First-principles data

crystal	space group	case	experiment	theory	remark	result
monoclinic Mg5ZnO6	Cm	-	-	GGA-PBEsol	-	lattice constant a 10.38 Å; lattice constant b 3.488 Å; lattice constant c 7.363 Å
(110) α-Fe surface	-	11.8 Å thick	Fe (δ, Im-3m): mean surface energy 2.22 J/m² (high temperature, near melting point)	r2SCAN meta-GGA	doubtful: it includes the strain energy of another functional's geometry	surface energy 2.44 J/m²
(010) monoclinic ordered Ga0.25Al0.75N surface	Cm	6.3 Å thick	-	GGA-PBEsol	-	electron affinity 3.37 eV
hexagonal ordered Cs0.5Rb0.5NiCl3	P-6m2	neutral F interstitial defect, periodic cell with 30 atoms	-	HSEsol	-	computed widest gap near the Fermi level 2.599 eV; computed gap between filled and empty levels 0.351 eV; net spin moment of the cell 11 μB; largest spin moment on one atom 1.660 μB